crystal; symmetry; theory; energy separation between the two highest valence bands [eV]
K2SrV4O12; P4/nbm; r2SCAN; 0.00